Computed values

| formula | symmetry | case | functional | remark | result |
|---|---|---|---|---|---|
| AlSb (aluminium antimonide) | - | ε = +1.6% along [110], all other strain components zero | PBE+D3(BJ) | - | energy relative to the unstrained cell 2.220 meV/atom; uniaxial stress, positive in tension 1.526 GPa |
| Ga₂Al₂AsSb₃ | No. 160 | -1.5% (0001) biaxial strain, out-of-plane dimension fixed | MACE-MPA-0 (machine-learned potential) | - | energy relative to the unstrained cell 5.290 meV/atom; mean in-plane stress, positive in tension -2.062 GPa |
| VS₂ (vanadium(IV) sulfide) | - | atomically thin sheet, +3% in-plane uniaxial strain perpendicular to the shortest lattice vector, other dimensions fixed | PET-OMat-S (machine-learned potential) | - | energy relative to the unstrained cell 6.631 meV/atom; uniaxial stress, positive in tension 2.399 N/m |
| rhombohedral BFO | - | +2.25% (0001) biaxial strain | DFT-r2SCAN | doubtful | energy relative to the unstrained cell 11.44 meV/atom |